Relaxed structures from a DFT study of the reaction Ta-N-H* + Ti(NMe2)4 → Ta-N-Ti(NMe2)3* + HNMe2 (next cycle's ligand exchange; following N-H* + TaCl5 → N-TaCl4* + HCl and then N-TaCl4* + NH3 → N-TaCl3(NH2)* + HCl and then N-TaCl3(NH2)* + NH3 → N-TaCl2(NH2)2* + HCl and then N-TaCl2(NH2)2* + NH3 → N-TaCl(NH2)3* + HCl and then N-TaCl(NH2)3* + NH3 → N-Ta(NH2)4* + HCl; the grafted Ta is bonded to one NH of the surface) on β-Si3N4(0001) with 6.0 NH2 and 6.0 NH per nm²

They can include metastable forms, forms that only their symmetry keeps from distorting, and reference structures, such as a clean host or a free molecule. Many lattices were held, and may come from another functional. Learned potentials proposed many of the starting structures, and made any amorphous part.

A slab (8 C, 76 H, 77 N, 45 Si, 1 Ta and 1 Ti atoms), relaxed in r2SCAN+rVV10 with the first 60 atoms held:
208
Lattice="13.1581 0 0 -6.5791 11.3953 0 0 0 30" pbc="T T F"
H 10.907 0.976 6
H 6.859 1.361 6
H 1.971 1.461 6
H 4.328 4.775 6
H 0.28 5.159 6
H 8.55 5.26 6
H -2.251 8.573 6
H 6.859 8.958 6
H 1.971 9.058 6
H 4.546 1.866 6.36
H -0.657 2.727 6.36
H 9.268 3.005 6.359
H -2.033 5.664 6.36
H 5.922 6.525 6.36
H 2.69 6.803 6.359
H 4.546 9.463 6.36
H -0.657 10.323 6.36
H -3.89 10.602 6.359
N 8.772 0 7.197
Si 10.487 0.212 7.197
Si 7.731 1.378 7.197
Si 1.52 2.207 7.197
N -0.203 2.392 7.197
N 4.609 2.426 7.197
N 8.752 2.779 7.197
N 2.193 3.798 7.197
Si 3.908 4.011 7.197
Si 1.152 5.177 7.197
Si 8.099 6.006 7.197
N -1.97 6.225 7.197
N 6.376 6.19 7.197
N 2.173 6.577 7.197
N -4.386 7.597 7.197
Si -2.672 7.809 7.197
Si 7.731 8.975 7.197
Si 1.52 9.804 7.197
N -0.203 9.989 7.197
N 4.609 10.023 7.197
N -4.406 10.375 7.197
N 4.386 0 8.649
N 10.985 1.02 8.649
N 1.97 1.372 8.649
N 6.782 1.406 8.649
Si 5.059 1.591 8.649
Si -1.152 2.42 8.649
Si 9.251 3.586 8.649
N -2.193 3.798 8.649
N 4.406 4.818 8.649
N 0.203 5.205 8.649
N 8.549 5.171 8.649
Si -1.52 5.39 8.649
Si 5.427 6.218 8.649
Si 2.672 7.384 8.649
N 4.386 7.597 8.649
N -2.173 8.617 8.649
N 1.97 8.969 8.649
N 6.782 9.003 8.649
Si 5.059 9.188 8.649
Si -1.152 10.017 8.649
Si -3.908 11.183 8.649
Si 10.492 0.199 10.101
Si 7.739 1.387 10.101
Si 1.504 2.207 10.103
N -0.221 2.391 10.097
N 4.614 2.412 10.093
N 8.761 2.79 10.092
N 2.191 3.799 10.131
Si 3.913 3.997 10.099
Si 1.158 5.191 10.101
Si 8.087 6.008 10.101
N -1.963 6.211 10.094
N 6.362 6.19 10.093
N 2.184 6.59 10.092
N -4.386 7.599 10.131
Si -2.665 7.797 10.102
Si 7.737 8.989 10.103
Si 1.505 9.8 10.108
N -0.22 9.986 10.095
N 4.617 10.009 10.096
N -4.401 10.39 10.095
N 2.193 11.391 10.13
N 6.794 1.42 11.549
Si 2.675 7.402 11.547
N 4.381 -0.001 11.642
N 10.989 0.997 11.557
N 1.947 1.375 11.559
Si 5.077 1.582 11.551
Si -1.165 2.404 11.56
Si 9.242 3.602 11.553
N 10.963 3.796 11.65
N 4.414 4.799 11.553
N 0.217 5.231 11.556
N 8.531 5.177 11.554
Si -1.507 5.384 11.555
Si 5.42 6.205 11.553
N 4.392 7.599 11.646
N -2.168 8.599 11.557
N 1.94 8.966 11.571
N 6.796 9.02 11.56
Si 5.077 9.187 11.558
Si -1.167 10.007 11.554
Si -3.916 11.199 11.557
N -0.159 2.423 12.942
N 4.563 2.443 12.932
N 8.735 2.732 12.931
N -2.038 6.246 12.931
N 6.42 6.213 12.938
N 2.226 6.494 12.932
N -0.171 10.032 12.939
N 4.553 10.052 12.941
N -4.409 10.324 12.942
Si 10.459 0.231 13.02
Si 7.71 1.367 13.024
Si 1.535 2.205 13.024
Si 3.903 4.01 13.008
Si 1.152 5.152 13.015
Si 8.115 6.006 13.018
Si -2.685 7.825 13.019
Si 7.721 8.961 13.025
Si 1.519 9.813 13.043
N 8.761 0.003 13.175
N 2.198 3.793 13.179
N 8.769 7.597 13.184
H 3.035 6.353 13.544
H 4.153 1.811 13.621
H 9.482 2.709 13.624
H -0.491 3.118 13.613
H -2.479 5.612 13.6
H 6.083 6.894 13.619
H 4.188 9.412 13.644
H -3.654 10.286 13.628
H -0.52 10.715 13.613
H 2.022 7.92 14.106
N 10.903 1.115 14.425
N 6.741 1.298 14.431
N 2.097 1.382 14.437
N 4.354 4.902 14.425
N 0.125 5.135 14.384
N 8.677 5.174 14.426
H -0.606 5.836 14.407
N -2.232 8.718 14.428
N 1.957 8.894 14.438
N 6.721 8.87 14.429
H 5.347 5.073 14.536
H 1.773 0.434 14.576
H 11.852 1.406 14.601
H 8.347 4.23 14.577
H -1.253 8.947 14.55
H 6.052 9.604 14.611
H 6.048 1.993 14.653
H 7.06 0.74 15.213
H 10.319 1.078 15.246
H 2.007 1.928 15.286
H 3.961 4.494 15.266
H 0.469 4.932 15.316
H 8.651 5.717 15.279
H -2.66 8.404 15.289
H 7.193 8.588 15.278
H 1.76 6.409 15.545
H 4.191 10.494 15.668
H 3.272 6.563 16.085
H -1.81 5.073 16.213
N 2.312 6.826 16.292
H -0.315 7.698 16.417
Ta 2.078 8.99 16.426
N 3.829 9.95 16.447
H -0.373 3.307 16.589
N 1.055 10.682 16.826
H 8.105 0.166 16.999
H 0.077 10.761 17.071
H 4.11 5.259 17.245
C -1.511 5.481 17.195
H -1.73 6.551 17.196
N 0.233 8.095 17.175
H 4.382 10.157 17.271
C 0.051 3.763 17.503
N -0.119 5.208 17.49
H 1.106 3.493 17.562
H 3.685 3.585 17.655
H 4.449 7.288 17.785
H -0.399 8.639 17.753
H -2.179 5.013 17.94
C 3.804 4.608 18.063
Ti 1.282 6.438 18.201
H -0.472 3.292 18.354
N 2.716 8.326 18.41
C 4.094 7.901 18.614
N 2.598 5.069 18.702
H 4.778 8.764 18.693
H 4.645 4.557 18.775
H 2.905 10.277 19.256
H -1.432 6.829 19.359
C 2.391 9.318 19.44
H 2.297 3.146 19.53
H 4.202 7.318 19.539
H 1.317 9.509 19.474
C 2.334 4.204 19.841
N 0.573 6.785 19.991
H 1.379 4.449 20.306
C -0.834 6.952 20.263
H 2.706 8.97 20.43
H 3.13 4.282 20.6
H -1.051 7.953 20.68
H -1.198 6.219 21.005
H 2.403 6.802 21.018
C 1.335 6.925 21.207
H 1.18 7.906 21.689
H 1.036 6.163 21.949

A slab (8 C, 76 H, 77 N, 45 Si, 1 Ta and 1 Ti atoms), relaxed in r2SCAN+rVV10 with the first 60 atoms held:
208
Lattice="13.1581 0 0 -6.5791 11.3953 0 0 0 30" pbc="T T F"
H 10.907 0.976 6
H 6.859 1.361 6
H 1.971 1.461 6
H 4.328 4.775 6
H 0.28 5.159 6
H 8.55 5.26 6
H -2.251 8.573 6
H 6.859 8.958 6
H 1.971 9.058 6
H 4.546 1.866 6.36
H -0.657 2.727 6.36
H 9.268 3.005 6.359
H -2.033 5.664 6.36
H 5.922 6.525 6.36
H 2.69 6.803 6.359
H 4.546 9.463 6.36
H -0.657 10.323 6.36
H -3.89 10.602 6.359
N 8.772 0 7.197
Si 10.487 0.212 7.197
Si 7.731 1.378 7.197
Si 1.52 2.207 7.197
N -0.203 2.392 7.197
N 4.609 2.426 7.197
N 8.752 2.779 7.197
N 2.193 3.798 7.197
Si 3.908 4.011 7.197
Si 1.152 5.177 7.197
Si 8.099 6.006 7.197
N -1.97 6.225 7.197
N 6.376 6.19 7.197
N 2.173 6.577 7.197
N -4.386 7.597 7.197
Si -2.672 7.809 7.197
Si 7.731 8.975 7.197
Si 1.52 9.804 7.197
N -0.203 9.989 7.197
N 4.609 10.023 7.197
N -4.406 10.375 7.197
N 4.386 0 8.649
N 10.985 1.02 8.649
N 1.97 1.372 8.649
N 6.782 1.406 8.649
Si 5.059 1.591 8.649
Si -1.152 2.42 8.649
Si 9.251 3.586 8.649
N -2.193 3.798 8.649
N 4.406 4.818 8.649
N 0.203 5.205 8.649
N 8.549 5.171 8.649
Si -1.52 5.39 8.649
Si 5.427 6.218 8.649
Si 2.672 7.384 8.649
N 4.386 7.597 8.649
N -2.173 8.617 8.649
N 1.97 8.969 8.649
N 6.782 9.003 8.649
Si 5.059 9.188 8.649
Si -1.152 10.017 8.649
Si -3.908 11.183 8.649
Si 10.492 0.2 10.105
Si 7.739 1.39 10.101
Si 1.504 2.207 10.101
N -0.22 2.389 10.094
N 4.616 2.414 10.09
N 8.761 2.792 10.093
N 2.193 3.798 10.13
Si 3.913 3.998 10.1
Si 1.16 5.19 10.1
Si 8.086 6.006 10.103
N -1.961 6.212 10.093
N 6.361 6.19 10.095
N 2.184 6.59 10.095
N -4.385 7.597 10.133
Si -2.663 7.797 10.103
Si 7.738 8.987 10.101
Si 1.504 9.801 10.109
N -0.22 9.989 10.093
N 4.617 10.008 10.096
N -4.402 10.389 10.093
N 2.192 11.393 10.134
Si 5.074 1.584 11.546
N 4.382 0.001 11.633
N 10.991 0.996 11.563
N 1.943 1.374 11.556
N 6.794 1.43 11.554
Si -1.165 2.404 11.556
Si 9.253 3.603 11.553
N -2.188 3.798 11.638
N 4.415 4.797 11.557
N 0.219 5.224 11.554
N 8.53 5.173 11.558
Si -1.502 5.384 11.552
Si 5.419 6.205 11.556
Si 2.669 7.401 11.555
N 4.387 7.595 11.648
N -2.162 8.596 11.557
N 1.935 8.967 11.572
N 6.795 9.019 11.559
Si 5.074 9.182 11.556
Si -1.168 10.008 11.551
Si -3.915 11.201 11.551
N -0.164 2.423 12.94
N 4.539 2.434 12.926
N 8.78 2.719 12.932
N -2.02 6.245 12.931
N 6.426 6.224 12.937
N 2.207 6.496 12.938
N 4.544 10.041 12.934
N -0.169 10.065 12.934
N -4.394 10.321 12.934
Si 10.47 0.225 13.031
Si 7.732 1.373 13.011
Si 1.529 2.206 13.02
Si 3.895 4.011 13.01
Si 1.142 5.153 13.017
Si 8.122 6.007 13.023
Si -2.675 7.818 13.022
Si 7.732 8.962 13.015
Si 1.521 9.812 13.047
N 8.765 0.002 13.188
N 2.191 3.794 13.182
N -4.383 7.598 13.187
H 4.097 1.799 13.595
H 9.536 2.666 13.617
H -0.502 3.107 13.619
H -2.42 5.612 13.624
H 2.984 6.39 13.596
H 6.075 6.886 13.63
H 4.168 9.411 13.639
H -3.626 10.264 13.605
H -0.513 10.77 13.585
H 1.898 7.887 14.134
N 2.096 1.374 14.419
N 6.707 1.387 14.408
H 6.011 2.125 14.394
N 4.371 4.891 14.425
N 0.126 5.082 14.411
N 8.679 5.173 14.426
N -2.208 8.718 14.408
N 1.929 8.877 14.431
N 6.731 8.944 14.434
N 10.921 1.1 14.45
H 11.904 1.328 14.536
H 5.363 5.067 14.524
H -1.239 8.991 14.501
H 1.803 0.416 14.553
H 8.392 4.213 14.556
H -0.503 5.859 14.567
H 6.165 9.778 14.551
H 10.591 0.64 15.293
H 7.233 1.421 15.273
H 2.062 1.897 15.284
H 3.986 4.499 15.276
H 0.628 4.849 15.258
H 8.645 5.7 15.288
H -2.636 8.499 15.296
H 7.262 8.765 15.279
H 4.675 8.884 15.628
H 0.162 10.693 15.663
H -3.144 10.801 15.9
H 4.898 0.323 16.222
H 3.431 6.455 16.382
Ta 2.087 8.783 16.416
N 4.059 9.186 16.378
H -0.574 8.089 16.523
N 0.75 10.512 16.47
N 2.508 6.823 16.575
H 1.273 11.368 16.634
H 1.841 6.071 16.666
C -2.489 11.165 16.707
H -3.669 8.871 17.019
N 0.206 8.045 17.176
H 4.619 9.287 17.217
H 3.498 0.49 17.304
H 6.091 1.424 17.49
N -1.993 10.07 17.506
H 0.139 7.156 17.655
C -3.086 9.213 17.899
H 9.163 0.291 17.967
Ti -0.209 9.934 18.326
H -2.725 8.328 18.428
N 2.224 9.634 18.397
C 6.442 1.553 18.517
H 7.399 2.11 18.483
H 4.008 10.784 18.5
H -3.813 9.729 18.551
C 2.918 10.891 18.637
H 5.719 2.211 19.03
N 6.585 0.287 19.191
H 2.286 7.685 19.215
H 3.799 8.58 19.374
C 2.7 8.675 19.395
H 0.408 6.99 19.622
H 2.757 11.239 19.664
N -0.609 8.816 19.87
H -1.254 6.838 20.226
C -0.341 7.458 20.261
H 2.414 8.993 20.409
H -1.858 10.408 20.471
C 6.999 0.496 20.559
H 7.893 1.139 20.622
H -2.495 8.792 20.829
C -1.577 9.401 20.785
H 0.653 10.942 21.047
H 6.212 0.999 21.148
H 0.037 7.402 21.296
H -1.179 9.459 21.812

A slab (8 C, 76 H, 77 N, 45 Si, 1 Ta and 1 Ti atoms), relaxed in r2SCAN+rVV10 with the first 60 atoms held:
208
Lattice="13.1581 0 0 -6.5791 11.3953 0 0 0 30" pbc="T T F"
H 10.907 0.976 6
H 6.859 1.361 6
H 1.971 1.461 6
H 4.328 4.775 6
H 0.28 5.159 6
H 8.55 5.26 6
H -2.251 8.573 6
H 6.859 8.958 6
H 1.971 9.058 6
H 4.546 1.866 6.36
H -0.657 2.727 6.36
H 9.268 3.005 6.359
H -2.033 5.664 6.36
H 5.922 6.525 6.36
H 2.69 6.803 6.359
H 4.546 9.463 6.36
H -0.657 10.323 6.36
H -3.89 10.602 6.359
N 8.772 0 7.197
Si 10.487 0.212 7.197
Si 7.731 1.378 7.197
Si 1.52 2.207 7.197
N -0.203 2.392 7.197
N 4.609 2.426 7.197
N 8.752 2.779 7.197
N 2.193 3.798 7.197
Si 3.908 4.011 7.197
Si 1.152 5.177 7.197
Si 8.099 6.006 7.197
N -1.97 6.225 7.197
N 6.376 6.19 7.197
N 2.173 6.577 7.197
N -4.386 7.597 7.197
Si -2.672 7.809 7.197
Si 7.731 8.975 7.197
Si 1.52 9.804 7.197
N -0.203 9.989 7.197
N 4.609 10.023 7.197
N -4.406 10.375 7.197
N 4.386 0 8.649
N 10.985 1.02 8.649
N 1.97 1.372 8.649
N 6.782 1.406 8.649
Si 5.059 1.591 8.649
Si -1.152 2.42 8.649
Si 9.251 3.586 8.649
N -2.193 3.798 8.649
N 4.406 4.818 8.649
N 0.203 5.205 8.649
N 8.549 5.171 8.649
Si -1.52 5.39 8.649
Si 5.427 6.218 8.649
Si 2.672 7.384 8.649
N 4.386 7.597 8.649
N -2.173 8.617 8.649
N 1.97 8.969 8.649
N 6.782 9.003 8.649
Si 5.059 9.188 8.649
Si -1.152 10.017 8.649
Si -3.908 11.183 8.649
Si 10.492 0.201 10.101
Si 7.738 1.391 10.104
Si 1.505 2.208 10.102
N -0.22 2.393 10.095
N 4.617 2.413 10.095
N 8.76 2.792 10.095
N 2.192 3.799 10.13
Si 3.914 3.997 10.101
Si 1.158 5.189 10.102
Si 8.086 6.006 10.102
N -1.962 6.211 10.095
N 6.361 6.191 10.093
N 2.183 6.589 10.093
N -4.386 7.597 10.132
Si -2.665 7.797 10.101
Si 7.739 8.988 10.102
Si 1.505 9.805 10.1
N -0.22 9.988 10.094
N 4.617 10.01 10.094
N -4.4 10.391 10.096
N 2.193 11.394 10.127
Si 2.673 7.402 11.548
N 4.384 0.003 11.647
N 10.992 1 11.553
N 1.95 1.378 11.558
N 6.798 1.42 11.557
Si 5.082 1.589 11.558
Si -1.164 2.407 11.559
Si 9.242 3.599 11.56
N 4.412 4.802 11.553
N 0.216 5.227 11.558
N 8.53 5.176 11.557
Si -1.507 5.383 11.556
Si 5.417 6.206 11.552
N 4.389 7.598 11.644
N -2.17 8.599 11.557
N 1.945 8.968 11.555
N 6.796 9.02 11.557
Si 5.076 9.185 11.552
Si -1.168 10.008 11.552
Si -3.913 11.202 11.558
N 10.963 3.796 11.651
N -0.153 2.431 12.938
N 4.569 2.456 12.937
N 8.744 2.728 12.94
N -2.025 6.246 12.937
N 6.422 6.224 12.932
N 2.203 6.518 12.939
N -0.167 10.023 12.934
N 4.552 10.049 12.931
N -4.402 10.323 12.942
Si 10.468 0.233 13.018
Si 7.716 1.365 13.036
Si 1.541 2.216 13.02
Si 3.904 4.024 13.017
Si 1.149 5.165 13.017
Si 8.114 6.007 13.02
Si -2.684 7.82 13.018
Si 7.725 8.962 13.018
Si 1.525 9.819 13.01
N 2.199 3.805 13.179
N -4.388 7.599 13.187
N 2.187 11.393 13.167
H 4.165 1.824 13.628
H 9.498 2.674 13.629
H -0.494 3.104 13.626
H -2.444 5.612 13.62
H 2.997 6.403 13.576
H 6.075 6.89 13.621
H 4.19 9.415 13.638
H -3.646 10.283 13.627
H -0.508 10.708 13.61
H 1.82 7.91 14.211
N 10.907 1.134 14.41
N 6.75 1.29 14.443
N 2.108 1.385 14.426
N 4.339 4.942 14.415
N 0.158 5.129 14.429
N 8.665 5.177 14.426
N -2.212 8.708 14.43
N 1.951 8.912 14.425
N 6.713 8.914 14.431
H 11.89 1.344 14.516
H -0.515 5.88 14.522
H -1.213 8.86 14.51
H 6.099 9.713 14.548
H 1.786 0.437 14.566
H 8.362 4.222 14.568
H 5.319 5.135 14.571
H 6.056 1.987 14.659
H 7.038 0.717 15.228
H 10.509 0.755 15.268
H 2.044 1.924 15.28
H 3.868 4.68 15.27
H 0.689 5.028 15.286
H 8.631 5.71 15.285
H -2.584 8.313 15.287
H 7.24 8.752 15.283
H 10.912 3.452 15.537
H 4.659 8.23 15.779
H -0.438 10.049 16.217
Ta 2.201 9.281 16.331
H 6.119 11.157 16.446
H -0.158 1.505 16.532
H 8.72 2.7 16.479
C -1.996 3.814 16.544
N 3.998 8.372 16.539
H -2.271 4.883 16.588
N 0.448 10.302 16.644
H -0.909 3.754 16.658
N 3.015 11.025 16.922
H 9.051 0.476 17.03
C -0.043 0.564 17.08
H 1.038 0.365 17.184
H 3.94 11.153 17.318
C 9.06 3.108 17.448
H 4.441 8.081 17.402
H 8.689 4.148 17.501
H 0.247 10.876 17.455
N 10.494 3.049 17.579
N 1.518 7.854 17.565
H 2.063 7.054 17.854
H 0.667 7.932 18.103
H 8.569 2.545 18.248
N 12.467 0.634 18.371
H -0.012 5.465 18.639
H 5.616 9.942 18.588
H 1.789 3.767 18.658
Ti 11.576 2.243 18.949
C 6.046 10.806 19.123
H -1.588 5.046 19.341
H -6.048 10.577 19.3
H 9.524 0.442 19.402
H 1.446 2.173 19.373
N -0.185 3.481 19.362
C -0.509 4.89 19.44
C 1.234 3.241 19.456
H 5.552 10.884 20.095
C 9.539 0.881 20.408
H 1.642 3.599 20.415
H -0.191 5.325 20.401
N 10.57 1.891 20.523
H 8.537 1.293 20.61
H 9.704 0.055 21.119
C 10.658 2.456 21.847
H -1.707 3.205 21.885
H 9.712 2.935 22.148
H 10.881 1.683 22.6

A slab (52 H, 73 N, 45 Si and 1 Ta atoms), relaxed in r2SCAN+rVV10 with the first 60 atoms held:
171
Lattice="13.1581 0 0 -6.5791 11.3953 0 0 0 30" pbc="T T F"
H 10.907 0.976 6
H 6.859 1.361 6
H 1.971 1.461 6
H 4.328 4.775 6
H 0.28 5.159 6
H 8.55 5.26 6
H -2.251 8.573 6
H 6.859 8.958 6
H 1.971 9.058 6
H 4.546 1.866 6.36
H -0.657 2.727 6.36
H 9.268 3.005 6.359
H -2.033 5.664 6.36
H 5.922 6.525 6.36
H 2.69 6.803 6.359
H 4.546 9.463 6.36
H -0.657 10.323 6.36
H -3.89 10.602 6.359
N 8.772 0 7.197
Si 10.487 0.212 7.197
Si 7.731 1.378 7.197
Si 1.52 2.207 7.197
N -0.203 2.392 7.197
N 4.609 2.426 7.197
N 8.752 2.779 7.197
N 2.193 3.798 7.197
Si 3.908 4.011 7.197
Si 1.152 5.177 7.197
Si 8.099 6.006 7.197
N -1.97 6.225 7.197
N 6.376 6.19 7.197
N 2.173 6.577 7.197
N -4.386 7.597 7.197
Si -2.672 7.809 7.197
Si 7.731 8.975 7.197
Si 1.52 9.804 7.197
N -0.203 9.989 7.197
N 4.609 10.023 7.197
N -4.406 10.375 7.197
N 4.386 0 8.649
N 10.985 1.02 8.649
N 1.97 1.372 8.649
N 6.782 1.406 8.649
Si 5.059 1.591 8.649
Si -1.152 2.42 8.649
Si 9.251 3.586 8.649
N -2.193 3.798 8.649
N 4.406 4.818 8.649
N 0.203 5.205 8.649
N 8.549 5.171 8.649
Si -1.52 5.39 8.649
Si 5.427 6.218 8.649
Si 2.672 7.384 8.649
N 4.386 7.597 8.649
N -2.173 8.617 8.649
N 1.97 8.969 8.649
N 6.782 9.003 8.649
Si 5.059 9.188 8.649
Si -1.152 10.017 8.649
Si -3.908 11.183 8.649
N 8.772 -0.001 10.129
Si 10.492 0.201 10.103
Si 7.738 1.391 10.103
Si 1.505 2.208 10.102
N -0.22 2.391 10.095
N 4.618 2.414 10.095
N 8.76 2.792 10.094
N 2.192 3.799 10.13
Si 3.914 3.998 10.101
Si 1.158 5.188 10.102
Si 8.086 6.006 10.102
N -1.962 6.212 10.094
N 6.361 6.19 10.094
N 2.183 6.589 10.094
N -4.386 7.597 10.132
Si -2.665 7.797 10.101
Si 7.739 8.988 10.101
Si 1.505 9.806 10.099
N -0.219 9.988 10.092
N 4.617 10.01 10.096
N -4.399 10.391 10.096
Si -1.168 10.01 11.55
N 4.385 0.005 11.645
N 10.989 1.001 11.556
N 1.951 1.379 11.557
N 6.798 1.422 11.557
Si 5.081 1.591 11.558
Si -1.164 2.406 11.558
Si 9.245 3.598 11.558
N 10.964 3.796 11.647
N 4.41 4.804 11.554
N 0.215 5.223 11.557
N 8.533 5.174 11.555
Si -1.507 5.382 11.554
Si 5.419 6.205 11.554
Si 2.671 7.4 11.552
N -2.168 8.601 11.555
N 1.95 8.97 11.553
N 6.797 9.016 11.557
Si 5.076 9.185 11.556
Si -3.912 11.203 11.556
N 4.389 7.597 11.652
N -0.156 2.424 12.937
N 4.568 2.458 12.938
N 8.748 2.728 12.942
N -2.023 6.247 12.934
N 6.426 6.219 12.934
N 2.187 6.52 12.942
N -0.163 10.03 12.928
N 4.563 10.055 12.934
N -4.4 10.323 12.939
Si 10.478 0.237 13.028
Si 7.72 1.366 13.031
Si 1.537 2.213 13.02
Si 3.9 4.025 13.017
Si 1.141 5.159 13.02
Si 8.12 6.005 13.019
Si -2.681 7.822 13.015
Si 7.729 8.962 13.016
Si 1.529 9.823 13.003
N 8.773 0 13.173
N 2.195 3.802 13.181
N -4.385 7.598 13.183
H 4.165 1.825 13.629
H 9.504 2.675 13.628
H -0.504 3.086 13.632
H -2.444 5.613 13.616
H 2.973 6.418 13.59
H 6.086 6.896 13.616
H -3.644 10.282 13.624
H -0.497 10.725 13.599
H 4.252 9.433 13.674
H 1.728 7.922 14.246
N 10.896 1.13 14.434
N 6.732 1.274 14.429
N 2.102 1.381 14.427
N 4.337 4.947 14.416
N 0.144 5.111 14.428
N 8.68 5.176 14.426
N -2.209 8.714 14.423
N 1.92 8.919 14.432
N 6.729 8.896 14.431
H -0.532 5.858 14.524
H -1.211 8.869 14.501
H 1.787 0.428 14.554
H 11.874 1.334 14.586
H 6.069 2.003 14.643
H 8.382 4.219 14.562
H 5.321 5.132 14.556
H 6.109 9.677 14.604
H 7.111 0.81 15.247
H 10.442 0.777 15.275
H 2.017 1.914 15.282
H 3.889 4.648 15.273
H 0.664 4.99 15.289
H 8.628 5.71 15.284
H -2.58 8.329 15.284
H 7.247 8.665 15.271
H 4.627 8.206 15.684
H -0.386 10.135 16.092
Ta 2.223 9.328 16.317
N 4.152 8.709 16.427
N 0.435 10.251 16.675
N 2.957 11.081 17.038
H 4.799 8.819 17.198
H 8.963 0.442 17.386
H 3.909 11.182 17.361
N 1.681 7.794 17.467
H 0.17 10.791 17.489
H 2.333 7.105 17.811
H 0.79 7.735 17.937

A slab (6 C, 69 H, 76 N, 45 Si, 1 Ta and 1 Ti atoms), relaxed in r2SCAN+rVV10 with the first 60 atoms held:
198
Lattice="13.1581 0 0 -6.5791 11.3953 0 0 0 30" pbc="T T F"
H 10.907 0.976 6
H 6.859 1.361 6
H 1.971 1.461 6
H 4.328 4.775 6
H 0.28 5.159 6
H 8.55 5.26 6
H -2.251 8.573 6
H 6.859 8.958 6
H 1.971 9.058 6
H 4.546 1.866 6.36
H -0.657 2.727 6.36
H 9.268 3.005 6.359
H -2.033 5.664 6.36
H 5.922 6.525 6.36
H 2.69 6.803 6.359
H 4.546 9.463 6.36
H -0.657 10.323 6.36
H -3.89 10.602 6.359
N 8.772 0 7.197
Si 10.487 0.212 7.197
Si 7.731 1.378 7.197
Si 1.52 2.207 7.197
N -0.203 2.392 7.197
N 4.609 2.426 7.197
N 8.752 2.779 7.197
N 2.193 3.798 7.197
Si 3.908 4.011 7.197
Si 1.152 5.177 7.197
Si 8.099 6.006 7.197
N -1.97 6.225 7.197
N 6.376 6.19 7.197
N 2.173 6.577 7.197
N -4.386 7.597 7.197
Si -2.672 7.809 7.197
Si 7.731 8.975 7.197
Si 1.52 9.804 7.197
N -0.203 9.989 7.197
N 4.609 10.023 7.197
N -4.406 10.375 7.197
N 4.386 0 8.649
N 10.985 1.02 8.649
N 1.97 1.372 8.649
N 6.782 1.406 8.649
Si 5.059 1.591 8.649
Si -1.152 2.42 8.649
Si 9.251 3.586 8.649
N -2.193 3.798 8.649
N 4.406 4.818 8.649
N 0.203 5.205 8.649
N 8.549 5.171 8.649
Si -1.52 5.39 8.649
Si 5.427 6.218 8.649
Si 2.672 7.384 8.649
N 4.386 7.597 8.649
N -2.173 8.617 8.649
N 1.97 8.969 8.649
N 6.782 9.003 8.649
Si 5.059 9.188 8.649
Si -1.152 10.017 8.649
Si -3.908 11.183 8.649
N 8.772 0 10.13
Si 10.493 0.201 10.104
Si 7.738 1.392 10.101
Si 1.505 2.208 10.102
N -0.219 2.389 10.095
N 4.618 2.416 10.094
N 8.76 2.793 10.094
N 2.193 3.799 10.13
Si 3.914 4 10.102
Si 1.159 5.188 10.1
Si 8.087 6.007 10.103
N -1.962 6.21 10.093
N 6.361 6.191 10.095
N 2.183 6.59 10.095
N -4.385 7.598 10.131
Si -2.664 7.796 10.101
Si 7.738 8.987 10.103
Si 1.505 9.806 10.099
N -0.218 9.99 10.089
N 4.617 10.008 10.098
N -4.401 10.391 10.096
Si -1.172 10.013 11.541
N 4.381 0.007 11.638
N 10.99 0.998 11.56
N 1.949 1.378 11.558
N 6.797 1.426 11.555
Si 5.077 1.592 11.556
Si -1.162 2.402 11.559
Si 9.248 3.603 11.556
N 10.967 3.793 11.643
N 4.411 4.803 11.556
N 0.216 5.219 11.553
N 8.533 5.176 11.557
Si -1.506 5.379 11.552
Si 5.42 6.206 11.557
Si 2.67 7.4 11.555
N -2.163 8.598 11.553
N 1.95 8.972 11.556
N 6.798 9.017 11.562
Si 5.077 9.184 11.559
Si -3.915 11.202 11.556
N 4.388 7.597 11.656
N -0.158 2.414 12.942
N 4.57 2.456 12.94
N 8.756 2.731 12.939
N -2.025 6.239 12.929
N 6.429 6.219 12.937
N 2.178 6.521 12.942
N -0.158 10.067 12.907
N 4.561 10.054 12.939
N -4.396 10.322 12.942
Si 10.48 0.235 13.034
Si 7.726 1.372 13.019
Si 1.536 2.209 13.023
Si 3.9 4.024 13.018
Si 1.141 5.155 13.015
Si 8.125 6.008 13.024
Si -2.673 7.818 13.019
Si 7.731 8.961 13.023
Si 1.526 9.829 13.002
N 8.775 0.004 13.18
N 2.195 3.799 13.178
N -4.379 7.6 13.188
H 4.159 1.822 13.628
H 9.512 2.681 13.624
H -0.506 3.079 13.633
H -2.444 5.607 13.613
H 2.953 6.436 13.605
H 6.085 6.888 13.626
H -3.629 10.269 13.615
H -0.491 10.766 13.574
H 4.259 9.431 13.682
H 1.623 7.937 14.266
N 10.888 1.126 14.447
N 6.736 1.297 14.432
N 2.108 1.38 14.428
N 4.335 4.941 14.42
N 0.14 5.09 14.417
N 8.687 5.184 14.432
N -2.147 8.719 14.385
H -1.153 8.919 14.367
N 1.858 8.924 14.445
N 6.729 8.907 14.441
H -0.539 5.83 14.539
H 1.803 0.425 14.562
H 11.86 1.328 14.633
H 6.097 2.063 14.598
H 8.386 4.233 14.591
H 5.318 5.132 14.562
H 6.135 9.712 14.6
H 10.385 0.827 15.278
H 7.262 1.05 15.264
H 2.046 1.912 15.286
H 3.89 4.637 15.276
H 0.638 4.902 15.277
H 8.685 5.733 15.282
H -2.426 8.412 15.31
H 7.263 8.698 15.278
H 4.539 8.41 15.804
H -0.519 10.294 15.846
H -3.288 10.454 16.125
Ta 2.061 9.369 16.344
H -4.071 8.119 16.504
N 4.014 8.926 16.503
N 0.097 10.244 16.654
H -0.417 6.044 16.865
H 0.01 11.143 17.116
N 2.599 11.18 17.134
C -2.96 10.395 17.177
H 4.631 9.139 17.276
H -2.198 11.162 17.328
H 3.549 11.351 17.439
N 1.242 8.038 17.453
C -3.58 8.144 17.499
N -2.474 9.075 17.533
H 8.559 0.401 17.645
H -1.817 5.249 17.608
H -3.248 7.134 17.736
C -0.856 5.75 17.821
H 1.639 7.187 17.833
H -3.828 10.671 17.802
Ti -0.609 8.707 18.106
H -4.372 8.426 18.217
H -0.201 4.986 18.279
N -1.018 6.901 18.67
N -0.475 9.709 19.72
H -2.608 6.087 19.805
C -1.614 6.55 19.937
H 1.59 9.338 19.866
H -2.492 10.237 19.91
C 0.784 9.806 20.435
H -0.996 5.819 20.487
C -1.551 10.341 20.45
H 5.226 0.018 20.612
H -1.736 7.435 20.564
H 1.059 10.858 20.615
H 0.722 9.313 21.418
H -1.674 9.887 21.448
